Calculated properties

rev-vdW-DF2 run on amorphous SiO2 slab bearing 4.1 OH per square nanometer of surface, band of the bend of OH bonded to Si (the higher in wavenumber of 2 such; one mode per cell) at the reacting site after the step O-SiHCl2* + H2O → O-SiHCl(OH)* + HCl (earlier: SiHCl3 binds at O-H and loses Cl as HCl), 1.5 nm² cell (remark: not checked against measurements; one small patch, and a learned potential made the glass; the product may have lower forms) finished: integrated IR absorption intensity per cell, polarised along the surface normal = 35 km/mol
GGA-PBEsol run on Si(111), with one H on each top Si atom, band of the antisymmetric deformation of CH3 bonded to N (mixed with the umbrella of CH3 bonded to N; the lower in wavenumber of 2 such; 3 modes per cell) at the reacting site after the step Si-H* + Hf(NEtMe)4 → Si-Hf(NEtMe)3* + HNEtMe, 1.2 nm² cell (remark: not checked against measurements; the product may have lower forms; rough, from few k-points) finished: IR intensity per cell summed over both in-plane directions = 29 km/mol
r²SCAN+rVV10 run on β-Si3N4(0001) with 6.0 NH2 and 6.0 NH per nm², band of the rock of NH2 bonded to Si (the lower in wavenumber of 2 such; one mode per cell) at the reacting site after the step N-H* + HfCp(NMe2)3 → N-Hf(C5H5)(NMe2)2* + HNMe2, 1.5 nm² cell (remark: not checked against measurements; the product may have lower forms; less sure, as it couples to atoms that were held) finished: integrated IR absorption intensity per cell, polarised along the surface normal = 5.1 km/mol
GGA-PBEsol run on hydroxylated monoclinic HfO2(-111), with 2.3 terminal OH and 2.3 bridging OH per nm², band of the bend of OH bonded to two Hf (the lower in wavenumber of 2 such; one mode per cell) at the reacting site after the step O-H* + O-HfCl3* → (O)2HfCl2* + HCl (earlier: HfCl4 binds at O-H and loses Cl as HCl), 1.3 nm² cell (remark: not checked against measurements; the product may have lower forms) finished: integrated IR absorption intensity per cell, polarised along the surface normal = 15 km/mol
r²SCAN+rVV10 run on hydroxylated α-Al2O3(0001) slab bearing 15.3 bridging OH per square nanometer of surface, band of the rock of CH3 bonded to N (the 3rd highest in wavenumber of 3 such; 2 modes per cell) at the reacting site after the step O-H* + SiMe2(NMe2)2 → O-SiMe2(NMe2)* + HNMe2, 1.4 nm² cell (remark: not checked against measurements; the product may have lower forms) finished: integrated IR absorption intensity per cell, polarised along the surface normal = 0.0 km/mol